LAK on r2SCAN geometries gives an O atom (bonded to 1 In, 1 Ga and 1 Zn; 3.19 Å from the defect) at an O vacancy holding one H (charge -1; as H on metal; the missing O was bonded to 1 Ga and 2 Zn; nearest metals Zn at 1.3 Å, Zn at 1.6 Å, Ga at 1.7 Å, In at 3.1 Å and Zn at 3.5 Å) in amorphous InGaZnO4 with a low mass density of 5.24 g cm⁻³ (remark: such values missed their lab check; a learned potential made the glass; metals trap two of the electrons, and in HSE06 such forms are almost never as stable as charge +1) a NQCC C_Q for ¹⁷O of 4.58 MHz.